Simulation summary

InGaZnO₄, O PKA, layered, Ga/Zn-ordered structure, axes b < a < c, bonded to 3 In and 1 Zn, 182-atom cell at 0 K, kicked about 3° off [001], 60° from pointing at a bonded neighbour, on a line that passes 1.7 Å from the Zn atom 4.1 Å ahead, one trajectory after a recoil of 14.3 eV
functional: RPBE on r2SCAN geometries
remark: not checked against measurements; may be off, as a trajectory didn't conserve energy well
max. PE over trajectory frames (perfect lattice taken as zero): 10.86 eV

Si₂N₂O, N PKA, sinoite structure, axes c < b < a, PKA bonded to 3 Si, 200-atom supercell, 0 K, recoil about 3° off [001] and 63° from the nearest bond direction, impact parameter 0.2 Å to the N atom 4.8 Å ahead, single trajectory at 61.6 eV PKA energy
functional: HSE06 on r2SCAN geometries
remark: not checked against measurements
max. PE over trajectory frames (perfect lattice taken as zero): 47.69 eV